Simulation summary

## (-111) face of bare monoclinic ZrO<sub>2</sub>, ordered monolayer of the alcohol C4H10O (R-OH → RO* + H*, R = butyl, H* on a surface anion), molecular coverage 4.51 nm⁻², 2 per periodic cell
r²SCAN+rVV10 on rev-vdW-DF2 geometries results
remark: this kind of calculation missed its lab check; such changes were mostly too negative; protons moved, so the layer isn't quite the equation's product
change in work function after coating, taken as the vacuum-level step with band bending neglected: -1.43 eV